{"formula": "m-hafnium oxide", "case": "Sn at the Hf position adjacent to the H interstitial (Sn_Hf–Hᵢ), N↑ − N↓ equivalent to 1 μB at q = 0 and 0 μB at q = -1, higher-lying local minimum at q = -1", "xc": "HISS", "remark": "one charge is never the lowest (negative U); this method missed its lab check", "E(0/−1) - E_VBM [eV]": 4.74, "E_CBM - E(0/−1) [eV]": 1.83}
{"formula": "alpha-quartz silica", "case": "C at the Si position adjacent to an O vacancy (CSi–VO), N↑ − N↓ equivalent to 1 μB at q = +1 and 0 μB at q = 0, higher-lying local minimum at q = +1", "xc": "HISS", "remark": "one charge is never the lowest (negative U); one vibration describes it poorly; such barriers missed their lab check, and real ones can be far lower", "Marcus barrier for valence-band hole capture by the 0 charge state [eV]": 0.01}